Relaxed structures from a DFT study of these cases:
- a Se vacancy with added O near the interface of amorphous Al2O3 on monolayer WSe2
- a Se vacancy near the interface of amorphous Al2O3 on monolayer WSe2

They can include metastable forms and reference structures, such as a clean host or a free molecule. Learned potentials proposed many of the starting structures, and made any amorphous part.

A periodic cell (Al64H8O101Se31W16), relaxed in r2SCAN+rVV10:
220
Lattice="13.1978 0 0 0 11.4296 0 0 0 19.3007" pbc="T T T"
Se 10.631 0.841 1.401
Se 0.734 0.812 1.606
Se 4.026 0.83 1.595
Se 7.342 0.83 1.576
Se 2.372 3.686 1.597
Se 5.682 3.682 1.6
Se 8.989 3.702 1.618
Se 0.706 6.546 1.626
Se 4.029 6.521 1.582
Se 7.349 6.533 1.593
Se 10.63 6.568 1.636
Se 2.37 9.398 1.583
Se 5.677 9.402 1.57
Se 8.98 9.421 1.566
Se 12.28 9.428 1.583
Se 12.242 3.731 1.655
W 10.616 2.621 3.22
W 4.028 8.435 3.232
W 7.333 8.459 3.235
W 5.692 11.306 3.247
W 9.076 11.366 3.185
W 12.178 11.37 3.199
W 0.722 2.734 3.267
W 4.024 2.734 3.269
W 7.343 2.728 3.262
W 2.38 5.585 3.266
W 5.69 5.591 3.262
W 8.993 5.597 3.289
W 12.254 5.61 3.314
W 0.718 8.473 3.264
W 10.627 8.484 3.259
W 2.38 11.297 3.262
O 10.62 0.825 4.248
Se 0.664 0.821 4.894
Se 4.039 0.823 4.929
Se 7.406 0.812 4.9
Se 9.018 3.625 4.933
Se 12.227 3.622 4.934
Se 2.368 3.68 4.942
Se 5.689 3.681 4.931
Se 4.036 6.539 4.917
Se 0.73 6.556 4.934
Se 7.336 6.564 4.929
Se 2.395 9.387 4.912
Se 5.671 9.396 4.892
Se 8.985 9.473 4.88
Se 12.243 9.496 4.913
Se 10.617 6.591 4.96
H 1.408 7.599 7.036
H 1.701 11.203 7.123
H 9.531 6.264 7.439
O 12.306 0.611 7.674
H 7.443 8.516 7.754
O 6.962 9.362 7.802
O 9.699 10.305 7.781
O 1.47 10.568 7.813
O 1.385 2.231 7.908
O 9.44 5.451 7.941
O 1.319 7.647 8.002
Al 10.612 0.428 8.121
O 6.852 6.148 8.144
O 4.207 7.517 8.117
O 9.085 1.168 8.22
O 6.601 0.471 8.309
O 7.049 3.411 8.323
O 12.019 6.021 8.347
O 12.12 8.985 8.345
O 4.265 1.946 8.401
Al 12.953 2.188 8.448
O 11.636 3.25 8.365
Al 8.015 10.899 8.368
O 4.373 4.747 8.534
Al 5.308 8.946 8.492
O 4.21 10.314 8.604
Al 12.991 10.58 8.578
Al 5.354 3.308 8.703
Al 12.857 7.407 8.729
Al 10.9 4.759 8.84
Al 7.924 4.98 8.819
Al 5.346 6.317 8.897
Al 5.039 0.426 8.985
Al 2.719 7.338 9.05
Al 2.591 2.02 9.076
Al 8.233 2.355 9.113
Al 10.554 9.45 9.055
Al 2.433 10.291 9.363
O 9.291 3.72 9.544
O 11.342 11.037 9.663
O 5.916 8.03 9.834
O 2.292 5.856 9.872
O 9.734 8.211 9.883
O 2.685 0.487 10.02
O 0.707 10.091 10.021
O 8.334 10.492 10.11
O 13.137 1.735 10.223
Al 3.585 4.617 10.2
O 2.87 8.683 10.216
O 2.45 3.192 10.429
O 5.258 3.389 10.534
O 0.101 7.431 10.478
O 5.08 0.629 10.73
O 7.708 1.75 10.653
O 7.572 5.034 10.669
O 10.617 5.511 10.661
O 4.897 5.927 10.657
Al 0.985 5.979 11.128
Al 8.492 8.965 11.123
Al 11.937 0.724 11.153
Al 9.203 4.439 11.249
O 0.037 4.454 11.263
Al 10.664 7.257 11.289
Al 13.16 9.211 11.38
Al 8.527 0.287 11.453
Al 0.883 2.794 11.501
Al 5.722 7.658 11.508
Al 6.114 1.815 11.559
Al 6.001 4.75 11.597
Al 3.5 0.603 11.665
O 10.216 0.926 11.657
O 11.432 8.859 11.704
O 9.052 7.461 11.987
Al 2.971 8.67 12.006
O 6.867 8.928 12.035
O 10.416 3.471 12.163
Al 11.702 4.721 12.175
O 12.615 10.831 12.247
O 3.589 10.355 12.41
O 1.853 1 12.55
O 1.989 6.213 12.5
O 9.046 10.091 12.492
O 7.032 0.433 12.567
O 12.536 1.844 12.646
O 4.355 7.79 12.645
O 1.289 8.869 12.553
O 6.582 3.293 12.657
O 6.417 6.356 12.655
O 11.649 6.475 12.658
O 4.293 1.886 12.801
O 4.489 4.769 13.033
O 1.776 3.457 13.065
O 8.725 5.107 13.133
Al 10.805 10 13.073
Al 10.567 1.92 13.225
Al 8.079 6.745 13.173
Al 0.3 0.501 13.479
Al 7.345 9.654 13.616
Al 2.616 5.113 13.719
O 8.712 2.2 13.783
O 12.202 4.288 13.83
Al 4.979 6.472 13.819
Al 2.724 1.96 13.895
Al 5.182 3.217 13.925
Al 7.941 3.772 13.918
O 10.79 0.079 14.054
Al 3.934 10.38 14.141
Al 7.489 1 14.153
Al 11.796 7.068 14.291
Al 1.166 8.971 14.294
Al 0.468 3.555 14.373
O 7.874 8.034 14.364
O 10.96 8.689 14.377
O 5.564 9.959 14.634
O 0.479 10.549 14.713
O 3.547 6.198 14.847
O 7.913 10.871 14.802
O 3.321 0.462 14.872
O 6.125 1.813 14.941
O 0.928 1.867 14.857
O 6.534 4.318 14.873
O 2.865 9.104 14.855
O 10.969 2.322 14.982
O 3.647 3.204 14.959
O 1.393 4.91 15.044
O 0.201 7.644 14.952
Al 11.198 4.063 15.324
O 11.086 5.948 15.478
O 5.827 6.965 15.469
Al 10.629 0.654 15.739
O 9.38 4.182 15.901
Al 7.548 7.644 16.104
Al 10.553 8.95 16.122
O 12.786 3.615 16.25
O 8.946 1.206 16.413
Al 4.38 6.439 16.36
Al 5.755 10.152 16.415
O 12.236 0.527 16.545
O 9.399 7.711 16.532
O 9.918 10.482 16.548
Al 0.186 10.578 16.543
Al 3.207 0.528 16.646
Al 6.609 4.706 16.577
Al 8.227 10.916 16.554
Al 6.072 1.772 16.715
Al 0.277 1.858 16.653
Al 3.609 3.49 16.721
Al 0.873 4.821 16.718
Al 9.639 5.939 16.666
Al 3.017 8.968 16.674
Al 0.175 7.812 16.778
O 7.172 9.224 16.839
O 7.756 5.985 16.893
O 12.141 9.076 16.889
Al 8.96 2.829 17.011
O 4.835 4.802 17.006
O 1.331 9.176 17.018
O 4.058 10.393 16.976
O 6.584 0.158 17.095
O 1.502 0.504 17.077
O 4.321 1.881 17.17
O 7.147 3.112 17.27
O 2.015 3.637 17.358
O 3.725 7.61 17.379
O 0.355 6.272 17.479
O 10.479 5.471 18.141
O 10.257 2.872 18.185
H 11.385 5.8 18.205
H 11.816 2.377 18.346
O 12.811 2.166 18.399
H 10.438 3.834 18.361
H 0.023 2.87 18.921

A periodic cell (Al64H8O101Se31W16, charge +1, net moment 1 μB), relaxed in r2SCAN+rVV10:
220
Lattice="13.1978 0 0 0 11.4296 0 0 0 19.3007" pbc="T T T"
Se 10.419 0.773 1.398
Se 0.525 0.737 1.62
Se 3.82 0.763 1.612
Se 7.126 0.761 1.592
Se 2.161 3.618 1.612
Se 5.467 3.614 1.614
Se 8.778 3.626 1.623
Se 0.497 6.467 1.626
Se 3.817 6.455 1.595
Se 7.129 6.465 1.612
Se 10.408 6.492 1.647
Se 2.16 9.326 1.609
Se 5.464 9.333 1.592
Se 8.765 9.347 1.578
Se 12.07 9.354 1.597
Se 12.034 3.652 1.663
W 10.41 2.551 3.227
W 8.863 11.29 3.192
W 11.96 11.305 3.211
W 0.508 2.658 3.277
W 3.808 2.667 3.284
W 7.132 2.662 3.274
W 2.166 5.521 3.278
W 5.473 5.52 3.277
W 8.772 5.517 3.3
W 12.043 5.541 3.314
W 0.499 8.375 3.274
W 3.817 8.361 3.253
W 7.121 8.393 3.253
W 10.417 8.412 3.266
W 2.178 11.236 3.278
W 5.483 11.237 3.267
O 10.411 0.756 4.234
Se 0.457 0.749 4.899
Se 7.199 0.748 4.909
Se 3.831 0.761 4.948
Se 5.477 3.612 4.945
Se 8.806 3.555 4.94
Se 12.017 3.557 4.938
Se 3.819 6.466 4.938
Se 7.121 6.491 4.94
Se 2.175 9.312 4.914
Se 5.464 9.326 4.915
Se 8.781 9.403 4.891
Se 12.033 9.417 4.913
Se 2.154 3.616 4.952
Se 0.509 6.471 4.955
Se 10.405 6.514 4.959
H 1.479 8.248 7.18
H 1.736 11.302 7.21
H 9.579 6.319 7.5
O 12.342 0.629 7.676
H 7.478 8.499 7.775
O 7.006 9.352 7.785
O 9.745 10.306 7.761
O 1.512 10.575 7.809
O 1.438 2.179 7.884
O 9.491 5.471 7.942
O 1.38 7.7 7.972
Al 10.65 0.429 8.122
O 6.906 6.159 8.135
O 4.265 7.53 8.097
O 9.127 1.176 8.199
O 6.639 0.452 8.28
O 11.718 3.297 8.342
O 7.105 3.418 8.309
O 12.062 6.063 8.315
O 12.182 9.014 8.321
O 4.319 1.953 8.386
Al 13.004 2.202 8.445
Al 8.058 10.895 8.363
O 4.429 4.754 8.515
Al 5.355 8.958 8.493
O 4.248 10.32 8.596
Al 13.032 10.612 8.603
Al 5.41 3.315 8.701
Al 12.918 7.435 8.711
Al 10.963 4.791 8.837
Al 7.976 4.99 8.817
Al 5.399 6.329 8.892
Al 5.085 0.43 8.976
Al 2.773 7.361 9.025
Al 10.608 9.453 9.038
Al 2.646 2.026 9.067
Al 8.296 2.37 9.106
Al 2.481 10.3 9.38
O 9.354 3.73 9.534
O 11.388 11.043 9.658
O 2.316 5.874 9.817
O 5.963 8.034 9.83
O 9.796 8.216 9.872
O 2.736 0.501 10.017
O 0.757 10.104 10.03
O 8.395 10.498 10.099
O 13.186 1.743 10.211
Al 3.616 4.642 10.168
O 2.926 8.688 10.214
O 2.49 3.214 10.4
O 5.315 3.39 10.523
O 0.138 7.443 10.466
O 7.759 1.751 10.633
O 10.68 5.525 10.65
O 4.93 5.929 10.643
O 5.133 0.631 10.72
O 7.624 5.039 10.658
Al 1.034 5.994 11.106
Al 8.56 8.976 11.122
Al 11.988 0.742 11.159
Al 9.263 4.455 11.24
O 0.093 4.468 11.255
Al 10.73 7.27 11.284
Al 8.583 0.296 11.446
Al 0.012 9.222 11.387
Al 6.166 1.824 11.543
Al 0.934 2.805 11.498
Al 5.784 7.684 11.511
Al 6.041 4.76 11.584
Al 3.557 0.607 11.663
O 10.269 0.943 11.654
O 11.484 8.875 11.704
O 9.115 7.471 11.98
Al 3.022 8.66 12.007
O 6.932 8.947 12.03
O 10.473 3.486 12.157
Al 11.76 4.734 12.174
O 12.669 10.847 12.247
O 3.638 10.358 12.401
O 1.909 1.015 12.542
O 2.073 6.226 12.457
O 9.106 10.107 12.488
O 7.089 0.449 12.557
O 12.598 1.863 12.635
O 6.635 3.301 12.641
O 6.477 6.37 12.638
O 4.42 7.804 12.647
O 1.34 8.873 12.553
O 11.711 6.489 12.654
O 4.351 1.895 12.791
O 4.554 4.78 13.029
O 1.838 3.474 13.053
O 8.783 5.117 13.123
Al 10.863 10.018 13.075
Al 10.621 1.938 13.226
Al 8.14 6.757 13.167
Al 0.358 0.518 13.475
Al 7.407 9.668 13.616
Al 2.682 5.133 13.7
O 8.769 2.216 13.787
O 12.262 4.302 13.827
Al 5.049 6.482 13.816
Al 2.784 1.973 13.887
Al 5.237 3.225 13.917
Al 7.979 3.779 13.878
O 10.851 0.1 14.053
Al 7.542 1.015 14.142
Al 3.996 10.389 14.13
Al 11.86 7.087 14.287
Al 1.225 8.993 14.293
Al 0.533 3.575 14.363
O 7.939 8.047 14.359
O 11.025 8.708 14.376
O 5.628 9.974 14.625
O 0.539 10.57 14.713
O 0.987 1.885 14.85
O 3.611 6.213 14.838
O 2.925 9.118 14.85
O 7.976 10.893 14.799
O 3.38 0.473 14.862
O 6.181 1.828 14.934
O 6.601 4.331 14.862
O 11.035 2.34 14.982
O 3.705 3.215 14.954
O 1.456 4.935 15.026
O 0.265 7.663 14.951
Al 11.265 4.083 15.326
O 11.161 5.971 15.481
O 5.897 6.97 15.466
Al 10.693 0.673 15.74
O 9.48 4.205 15.948
Al 7.619 7.658 16.102
Al 10.619 8.967 16.12
O 12.859 3.636 16.249
O 9.023 1.228 16.436
Al 4.445 6.453 16.352
Al 5.821 10.171 16.405
O 9.467 7.729 16.536
O 9.983 10.498 16.544
Al 0.249 10.598 16.542
Al 3.271 0.545 16.634
O 12.297 0.548 16.557
Al 0.335 1.876 16.641
Al 6.68 4.727 16.564
Al 8.293 10.938 16.55
Al 6.137 1.793 16.708
Al 3.678 3.511 16.713
Al 0.946 4.851 16.702
Al 9.721 5.958 16.68
Al 3.083 8.984 16.666
Al 0.24 7.833 16.773
O 7.235 9.24 16.836
O 7.829 6.001 16.901
O 12.206 9.097 16.893
Al 9.03 2.851 17.033
O 4.905 4.818 16.999
O 1.398 9.197 17.019
O 4.122 10.411 16.971
O 6.649 0.178 17.092
O 1.566 0.532 17.077
O 4.384 1.898 17.167
O 7.211 3.131 17.269
O 2.093 3.686 17.365
O 3.791 7.625 17.376
O 0.422 6.294 17.481
O 10.297 2.909 18.248
O 10.589 5.522 18.159
H 11.51 5.818 18.162
O 12.891 2.218 18.406
H 11.898 2.432 18.363
H 10.491 3.874 18.391
H 0.128 2.949 18.866

A periodic cell (Al64H8O101Se31W16), relaxed in r2SCAN+rVV10:
220
Lattice="13.1978 0 0 0 11.4296 0 0 0 19.3007" pbc="T T T"
Se 10.693 0.851 1.4
Se 0.796 0.825 1.602
Se 4.09 0.842 1.591
Se 7.407 0.841 1.573
Se 2.436 3.696 1.594
Se 5.747 3.692 1.597
Se 9.052 3.713 1.619
Se 4.094 6.532 1.579
Se 7.415 6.543 1.59
Se 0.772 6.557 1.624
Se 10.696 6.578 1.634
Se 2.433 9.41 1.579
Se 5.741 9.413 1.565
Se 9.044 9.431 1.563
Se 12.344 9.439 1.58
Se 12.306 3.742 1.655
W 10.68 2.63 3.219
W 4.091 8.446 3.227
W 7.397 8.469 3.231
W 5.756 11.316 3.242
W 9.139 11.376 3.182
W 12.241 11.381 3.196
W 0.787 2.745 3.265
W 4.088 2.745 3.266
W 7.407 2.738 3.261
W 2.446 5.594 3.264
W 5.755 5.601 3.259
W 9.058 5.607 3.288
W 12.318 5.621 3.313
W 0.783 8.486 3.261
W 10.691 8.494 3.255
W 2.443 11.308 3.258
O 10.683 0.835 4.246
Se 0.727 0.831 4.892
Se 4.103 0.833 4.925
Se 7.469 0.822 4.897
Se 9.081 3.635 4.932
Se 12.291 3.632 4.933
Se 2.433 3.69 4.941
Se 5.753 3.692 4.929
Se 0.796 6.567 4.929
Se 4.102 6.55 4.914
Se 7.4 6.575 4.926
Se 2.459 9.4 4.909
Se 5.733 9.407 4.886
Se 9.049 9.482 4.876
Se 12.307 9.506 4.91
Se 10.681 6.602 4.959
H 1.381 7.532 7.034
H 1.687 11.185 7.108
H 9.514 6.268 7.437
O 12.292 0.61 7.668
H 7.428 8.515 7.761
O 6.947 9.361 7.805
O 9.682 10.308 7.78
O 1.454 10.563 7.809
O 1.368 2.239 7.905
O 9.422 5.453 7.937
O 1.298 7.639 7.997
Al 10.597 0.431 8.119
O 6.833 6.148 8.14
O 4.189 7.517 8.115
O 9.069 1.17 8.219
O 6.585 0.473 8.304
O 7.031 3.412 8.321
O 12.003 6.018 8.345
O 12.101 8.984 8.343
O 4.248 1.947 8.398
Al 12.936 2.189 8.443
O 11.615 3.248 8.36
Al 7.999 10.901 8.366
O 4.355 4.746 8.532
Al 5.291 8.945 8.492
O 4.194 10.314 8.601
Al 12.975 10.579 8.571
Al 5.337 3.308 8.7
Al 12.838 7.406 8.728
Al 10.881 4.758 8.837
Al 7.906 4.982 8.815
Al 5.328 6.316 8.894
Al 5.022 0.427 8.98
Al 2.699 7.338 9.046
Al 2.573 2.021 9.073
Al 8.216 2.357 9.111
Al 10.537 9.452 9.054
Al 2.416 10.291 9.358
O 9.274 3.722 9.54
O 11.327 11.04 9.659
O 5.898 8.028 9.832
O 2.275 5.856 9.872
O 9.716 8.213 9.88
O 2.667 0.488 10.016
O 0.689 10.091 10.016
O 8.316 10.494 10.108
O 13.119 1.736 10.219
Al 3.567 4.617 10.199
O 2.851 8.683 10.212
O 2.432 3.192 10.427
O 5.241 3.389 10.531
O 0.082 7.432 10.477
O 5.062 0.629 10.726
O 7.691 1.751 10.65
O 7.554 5.035 10.666
O 10.599 5.512 10.658
O 4.88 5.926 10.654
Al 11.92 0.725 11.15
Al 0.967 5.98 11.127
Al 8.473 8.966 11.12
Al 9.186 4.441 11.246
O 0.019 4.455 11.26
Al 10.646 7.258 11.287
Al 13.142 9.212 11.376
Al 8.51 0.288 11.451
Al 0.865 2.795 11.498
Al 5.704 7.657 11.506
Al 6.097 1.815 11.556
Al 5.983 4.75 11.594
Al 3.482 0.603 11.661
O 10.198 0.926 11.654
O 11.414 8.86 11.702
O 9.033 7.461 11.984
Al 2.953 8.67 12.002
O 6.848 8.928 12.033
O 10.398 3.472 12.16
Al 11.683 4.722 12.173
O 12.599 10.832 12.242
O 3.571 10.355 12.406
O 1.836 0.999 12.547
O 1.969 6.213 12.5
O 1.271 8.869 12.55
O 9.027 10.091 12.489
O 7.014 0.434 12.564
O 12.519 1.845 12.643
O 4.336 7.789 12.642
O 6.564 3.293 12.654
O 6.398 6.355 12.653
O 11.63 6.476 12.657
O 4.276 1.885 12.798
O 4.47 4.769 13.031
O 1.757 3.457 13.062
O 8.707 5.107 13.13
Al 10.786 9.999 13.071
Al 10.549 1.92 13.221
Al 8.061 6.744 13.17
Al 0.283 0.5 13.475
Al 7.325 9.653 13.614
Al 2.597 5.112 13.718
O 8.694 2.2 13.779
O 12.184 4.288 13.829
Al 4.96 6.471 13.817
Al 2.706 1.96 13.892
Al 5.163 3.217 13.921
Al 7.922 3.772 13.914
O 10.772 0.078 14.05
Al 3.916 10.379 14.138
Al 7.472 1 14.15
Al 11.777 7.067 14.29
Al 1.148 8.969 14.29
Al 0.45 3.554 14.37
O 7.855 8.034 14.361
O 10.941 8.688 14.375
O 5.545 9.958 14.631
O 0.461 10.547 14.71
O 3.528 6.197 14.845
O 7.894 10.87 14.799
O 3.303 0.461 14.869
O 6.107 1.813 14.938
O 0.91 1.866 14.855
O 6.516 4.318 14.87
O 0.182 7.643 14.95
O 2.846 9.104 14.852
O 10.951 2.322 14.979
O 3.628 3.203 14.957
O 1.375 4.908 15.043
Al 11.18 4.062 15.323
O 11.068 5.948 15.478
O 5.807 6.965 15.467
Al 10.611 0.653 15.735
O 9.361 4.181 15.897
Al 7.529 7.643 16.101
Al 10.534 8.949 16.12
O 12.767 3.613 16.249
O 8.926 1.206 16.407
Al 4.361 6.438 16.358
Al 5.736 10.151 16.412
O 12.218 0.526 16.54
O 9.38 7.71 16.529
O 9.9 10.481 16.545
Al 0.167 10.576 16.539
Al 3.189 0.526 16.642
Al 6.59 4.705 16.574
Al 8.208 10.915 16.551
Al 6.054 1.772 16.712
Al 0.259 1.856 16.65
Al 3.59 3.489 16.718
Al 0.853 4.819 16.717
Al 9.619 5.938 16.665
Al 2.998 8.967 16.671
Al 0.156 7.81 16.775
O 7.153 9.223 16.836
O 7.737 5.985 16.89
O 12.122 9.074 16.887
Al 8.942 2.827 17.006
O 4.816 4.801 17.003
O 1.312 9.174 17.015
O 4.039 10.392 16.973
O 6.566 0.158 17.093
O 1.485 0.502 17.073
O 4.302 1.88 17.166
O 7.13 3.111 17.267
O 1.996 3.635 17.357
O 3.706 7.608 17.377
O 0.336 6.271 17.477
O 10.454 5.47 18.142
O 10.241 2.867 18.177
H 11.36 5.799 18.207
H 11.8 2.368 18.342
O 12.794 2.157 18.397
H 10.421 3.829 18.356
H 0.003 2.864 18.918

A periodic cell (Al64H8O101Se31W16, charge -3, net moment 1 μB), relaxed in r2SCAN+rVV10:
220
Lattice="13.1978 0 0 0 11.4296 0 0 0 19.3007" pbc="T T T"
Se 10.507 0.42 1.509
Se 3.926 0.404 1.695
Se 2.234 3.238 1.724
Se 5.598 3.224 1.75
Se 0.587 6.101 1.726
Se 3.918 6.081 1.719
Se 7.24 6.1 1.717
Se 2.253 8.957 1.725
Se 5.569 8.972 1.738
Se 0.538 0.345 1.806
Se 7.282 0.359 1.83
Se 8.918 3.253 1.847
Se 10.519 6.174 1.829
Se 12.176 9.037 1.793
Se 8.854 9.052 1.806
Se 12.035 3.271 1.897
W 0.599 2.305 3.414
W 3.902 2.286 3.395
W 2.242 5.15 3.388
W 5.587 5.147 3.395
W 0.641 7.98 3.41
W 3.909 7.993 3.374
W 7.181 7.978 3.404
W 10.522 8.067 3.443
W 2.318 10.868 3.385
W 5.515 10.872 3.415
W 11.893 10.972 3.425
W 10.457 2.018 3.477
W 7.23 2.305 3.455
W 8.865 5.226 3.451
W 12.17 5.241 3.474
W 9.128 11.014 3.451
Se 0.56 0.37 4.995
Se 3.911 6.087 5.039
Se 5.53 8.949 5.048
Se 2.283 8.963 5.035
Se 3.904 0.418 5.102
Se 7.268 0.362 5.071
O 10.483 0.469 5.103
Se 5.548 3.249 5.077
Se 12.114 3.213 5.077
Se 2.253 3.253 5.06
Se 8.898 3.254 5.115
Se 0.647 6.105 5.125
Se 7.198 6.109 5.097
Se 10.514 6.181 5.113
Se 8.844 9.01 5.059
Se 12.169 9.038 5.086
Al 10.468 0.486 6.938
H 1.427 8.28 7.07
H 1.634 11.322 7.094
H 9.482 6.533 7.534
H 7.481 8.769 7.502
O 12.127 0.714 7.649
O 9.705 10.38 7.601
O 6.976 9.543 7.801
O 1.435 10.733 7.838
O 9.144 1.258 7.871
O 1.31 2.222 7.906
O 9.424 5.697 8.003
O 4.193 7.602 8.049
O 1.301 7.878 7.952
O 7.083 3.503 8.217
O 6.814 6.215 8.152
Al 8.091 11.068 8.244
O 11.758 3.543 8.333
O 12 6.274 8.293
O 12.117 9.212 8.284
O 6.673 0.653 8.382
O 4.261 2.018 8.353
Al 12.845 2.265 8.392
Al 5.319 9.025 8.401
O 4.345 4.79 8.453
Al 5.382 3.375 8.604
O 4.246 10.412 8.572
Al 12.931 10.786 8.64
Al 12.831 7.659 8.661
Al 10.941 4.982 8.775
Al 7.925 5.057 8.767
Al 8.323 2.402 8.88
Al 5.297 6.389 8.851
Al 5.067 0.524 8.961
Al 2.576 2.096 9.015
Al 2.692 7.494 8.956
Al 10.561 9.778 9.017
Al 2.437 10.419 9.335
O 9.33 3.806 9.405
O 2.215 6.002 9.733
O 5.859 8.103 9.781
O 11.51 11.049 9.84
O 9.905 8.417 9.861
O 2.742 0.603 10.01
O 0.764 10.222 10.034
O 8.531 10.627 9.998
Al 3.48 4.761 10.052
O 13.117 1.857 10.195
O 2.896 8.792 10.164
O 2.438 3.315 10.344
O 5.416 3.393 10.427
O 0.052 7.579 10.441
O 7.886 1.857 10.507
O 7.618 5.094 10.624
O 10.649 5.621 10.617
O 4.831 5.926 10.574
O 5.15 0.72 10.711
Al 0.955 6.124 11.045
Al 8.628 9.099 11.046
Al 11.969 0.801 11.124
Al 9.26 4.484 11.106
O 0.033 4.591 11.227
Al 10.749 7.393 11.236
Al 8.655 0.418 11.356
Al 6.281 1.934 11.369
Al 0.851 2.929 11.435
Al 13.172 9.37 11.369
Al 5.999 4.818 11.486
Al 5.795 7.862 11.471
Al 3.562 0.72 11.641
O 10.287 1.054 11.689
O 11.504 8.944 11.825
O 9.09 7.56 11.882
Al 3.003 8.794 11.943
O 6.959 9.108 11.929
O 10.435 3.58 12.114
Al 11.702 4.842 12.151
O 12.659 10.959 12.293
O 2.032 6.284 12.38
O 9.129 10.202 12.449
O 3.65 10.457 12.362
O 7.159 0.579 12.452
O 1.901 1.052 12.55
O 6.452 6.494 12.529
O 1.332 8.975 12.523
O 12.61 1.991 12.644
O 6.63 3.369 12.571
O 11.658 6.576 12.646
O 4.396 7.907 12.563
O 4.277 2.001 12.772
O 1.788 3.548 12.99
O 4.552 4.854 12.955
O 8.764 5.232 13.135
Al 8.123 6.847 13.076
Al 10.884 10.124 13.096
Al 10.619 2.046 13.219
Al 0.356 0.624 13.475
Al 7.48 9.783 13.524
Al 2.631 5.196 13.63
Al 5.011 6.558 13.705
O 8.762 2.336 13.768
Al 5.206 3.283 13.829
Al 7.945 3.88 13.813
O 12.213 4.402 13.805
Al 2.746 2.055 13.858
O 10.841 0.201 14.072
Al 7.544 1.12 14.065
Al 3.984 10.491 14.093
Al 0.478 3.634 14.306
Al 11.822 7.2 14.27
O 7.934 8.151 14.266
Al 1.211 9.097 14.263
O 10.988 8.813 14.406
O 5.623 10.093 14.561
O 3.57 6.296 14.734
O 0.538 10.67 14.712
O 7.984 11.002 14.735
O 3.374 0.562 14.845
O 0.997 1.983 14.844
O 6.554 4.395 14.795
O 2.919 9.214 14.808
O 6.165 1.895 14.863
O 3.684 3.312 14.89
O 0.239 7.774 14.915
O 11.022 2.45 14.961
O 1.422 4.991 14.967
Al 11.245 4.189 15.33
O 5.854 7.075 15.329
O 11.14 6.08 15.473
Al 10.712 0.796 15.751
O 9.474 4.3 15.944
Al 7.587 7.759 16.003
Al 10.609 9.062 16.148
O 12.82 3.734 16.233
Al 4.42 6.545 16.239
Al 5.816 10.27 16.337
O 9.011 1.333 16.395
O 12.33 0.688 16.544
Al 6.641 4.802 16.492
O 9.427 7.83 16.506
O 9.979 10.606 16.541
Al 0.26 10.72 16.54
Al 8.292 11.05 16.498
Al 3.281 0.628 16.615
Al 6.136 1.882 16.641
Al 3.65 3.577 16.643
Al 9.663 6.054 16.638
Al 3.081 9.079 16.629
Al 0.414 2.029 16.694
Al 0.924 4.918 16.655
O 7.222 9.334 16.745
O 7.76 6.107 16.763
Al 0.25 7.93 16.752
O 4.857 4.909 16.907
O 12.208 9.189 16.891
O 4.131 10.496 16.927
O 6.645 0.271 17.023
Al 9.025 2.948 17.033
O 1.402 9.304 16.977
O 1.59 0.614 17.066
O 4.39 1.991 17.105
O 7.191 3.227 17.203
O 2.02 3.627 17.23
O 3.817 7.716 17.284
O 0.601 6.411 17.407
O 10.379 5.554 18.135
O 10.312 2.928 18.211
O 12.945 2.273 18.436
H 11.954 2.446 18.447
H 10.47 3.873 18.448
H 10.506 6.146 18.881
H 0.157 2.795 19.141
